Calculations on V_Se⁰ (site 1 of 5) in a sheet of TiSn₄S₅Se₅ (periodic cell with 30 atoms) with DFT-LDA yield an electron affinity of 5.5 eV.
Calculations on the RbBaHgBi(110) surface in F4̄3m (5.9-Å-thick slab) with DFT (PBEsol) yield an electron affinity of 2.0 eV.